First-principles data

| Formula | Space group | Functional | Formation energy [eV per atom] | experiment |
|---|---|---|---|---|
| CsNaCaI3Br | Cmc2_1 | DFT (r2SCAN) | -1.79 | - |
| SrCaSbI | R3m | rev-vdW-DF2 | -1.35 | - |
| Zn2Pt2SnO8 | C2/m | DFT (r2SCAN) | -1.16 | - |
| intermetallic TlBi | P-6m2 | r2SCAN+rVV10 | 0.00 | - |
| Sr3W2O3N4 | Fmm2 | rev-vdW-DF2 | -1.79 | - |
| ZrSi2O6 | C2/c | DFT (r2SCAN) | -3.23 | - |
| Cu3Ge2Si3P6 | I-43m | DFT (r2SCAN) | -0.14 | - |
| RhSi2 (rhodium silicide) | Fm-3m | DFT-PBEsol | -0.56 | - |
| ordered Ge2.5Si3.5As | P3m1 | r2SCAN+D4 | 0.00 | - |
| KCuS | Pnma | r2SCAN+rVV10 | -0.83 | - |
| wurtzite ZnTe | P63mc | HSEsol | -0.58 | ZnTe (F-43m): formation enthalpy -117.6 kJ/mol, or -0.6094 eV/atom |
| Zr4N3 (zirconium nitride) | P4/mmm | DFT (r2SCAN) | -1.66 | - |